Computed values

- ZnIr$_{2}$Ti$_{3}$O (No. 227), element: Zn: r2SCAN, harmonic single-axis r.m.s. atomic displacement √⟨u²⟩ of Zn at T = 298 K (r2SCAN meta-GGA) 0.07 angstrom